Simulation summary

LC-ωPBE-D3(BJ)/SMD//B3LYP-D4 run on the aqueous cleavage of the Ge-O bond of GeF3-OSi(OH)3 (a cluster model of a silicate of Ge) by HF, 3 further explicit waters, etchant at 1 mol/L, associative path (remark: this method missed its lab check; in ωB97M-V/SMD it lies below a neighboring minimum, so is no barrier from that side) finished: G(TS3, H transfer) − G(isolated reactants) at 25 °C = -48.0 kJ/mol
LC-ωPBE-D3(BJ)/SMD//B3LYP-D4 run on the aqueous cleavage of the Ti-O bond of Ti(OH)3-OTi(OH)3 (a cluster model of TiO2) by acetic acid, 3 further explicit waters, etchant at 1 mol/L, a path on which the metal first binds the new group (remark: this method missed its lab check; no saddle was found, so a constrained structure stands in for it; includes the metal's uptake of water; the metal may hold too few waters; forms with a further bridge, which can be much lower, were left out) finished: G(TS3, Ti-O breaking) − ΣG(isolated reactants) at 25 °C = 17.7 kJ/mol
ωB97M-V/C-PCM//B3LYP-D4 run on aqueous-phase rupture of the Si–O linkage in Si(OSiH3)2(OH)-OH, a cluster mimicking SiO2, by HF2⁻ in the presence of NH4⁺, 3 additional explicit water molecules, 1 M preassociated etchant, associative pathway (remark: this method missed its lab check) finished: G(TS3, Si-O breaking) − ΣG(isolated reactants) at 25 °C = 36.0 kJ/mol, Gibbs free energy change from the separated reactants to the product complex at 25 °C = 17.9 kJ/mol
r2SCAN-D4/SMD//B3LYP-D4 run on Si-N bond breaking in silicon nitride (modeled by the cluster Si(NHSiH3)F2-NHSiH3) by an aqueous etchant of HF plus HCl, 3 additional explicit water molecules, 1 M preassociated etchant, associative pathway (remark: this method missed its lab check) finished: Gibbs free energy of TS3 (Si-O bond formation) relative to the separated reactants at 25 °C = -4.7 kJ/mol, ΔG of adduct intermediate IM4 with respect to the separate reactants at 25 °C = -77.1 kJ/mol, G_rel of the 4th TS (H transfer, 25 °C, zero at separated reactants) = -64.7 kJ/mol, free-energy difference at 25 °C (fifth intermediate, an adduct, minus separated reactants) = -65.7 kJ/mol, ΔG(TS5, Si-N breaking) at 25 °C relative to separated reactants = -21.2 kJ/mol, Gibbs free energy change from the separated reactants to the product complex at 25 °C = -72.1 kJ/mol